DFT results

A Zn atom (bonded to 4 O; 3.80 Å from the defect) at interstitial H (charge +1; as a hydroxyl; nearest metals Zn at 2.4 Å, Zn at 2.6 Å, Zn at 3.1 Å, Ga at 3.1 Å and Zn at 3.1 Å) in amorphous GaZnO_x (Ga/Zn = 1/5) was studied in r2SCAN (remark: not checked against measurements; a learned potential made the glass; without the cell's charged background, about 0.2 eV higher per unit of positive charge; with the core hole its sign may differ), where its initial-state Zn 1s binding-energy shift (relative to its element's mean in the defect-free film) equals -0.11 eV and its initial-state Zn 1s binding-energy shift (relative to the same atom without the defect) equals -0.02 eV.
Within r2SCAN, a Zn atom (bonded to 4 O; 2.95 Å from the defect) at an O vacancy holding two H (charge 0; as two H on metals; the missing O was bonded to 3 In and 1 Zn; nearest metals In at 1.7 Å, Zn at 2.3 Å, In at 2.4 Å, In at 2.7 Å and In at 3.6 Å) in amorphous InZnO_x (In/Zn = 1/3) (remark: not checked against measurements; a learned potential made the glass; with the core hole its sign may differ) is found to have an initial-state Zn 1s binding-energy shift (relative to its element's mean in the defect-free film) of -0.09 eV and an initial-state Zn 1s binding-energy shift (relative to the same atom without the defect) of 0.05 eV.
A Zn atom (bonded to 4 O; 3.57 Å from the defect) at an O vacancy (charge 0; the missing O was bonded to 2 In and 2 Zn; nearest metals Zn at 1.4 Å, In at 1.8 Å, Zn at 1.9 Å, In at 2.5 Å and In at 3.5 Å) in a-InGaZnO (In:Ga:Zn = 2:1:3) was studied in r2SCAN (remark: not checked against measurements; a learned potential made the glass; with the core hole its sign may differ), where its initial-state Zn 1s binding-energy shift (relative to its element's mean in the defect-free film) equals -0.04 eV and its initial-state Zn 1s binding-energy shift (relative to the same atom without the defect) equals 0.04 eV.
A Zn atom (bonded to 4 O; 3.86 Å from the defect) at interstitial H (charge -1; as a hydroxyl; nearest metals Ga at 2.4 Å, Ga at 2.4 Å, In at 2.8 Å, Ga at 2.9 Å and Ga at 3.0 Å) in a-InGaZnO (In:Ga:Zn = 1:2:1) was studied in r2SCAN (remark: not checked against measurements; a learned potential made the glass; it may ionize in a larger cell; metals trap two of the electrons, and in HSE06 such forms are almost never as stable as charge +1; includes a lasting rearrangement of the glass; without the cell's charged background, about 0.2 eV higher per unit of positive charge; with the core hole its sign may differ), where its initial-state Zn 1s binding-energy shift (relative to its element's mean in the defect-free film) equals -0.23 eV and its initial-state Zn 1s binding-energy shift (relative to the same atom without the defect) equals 0.22 eV.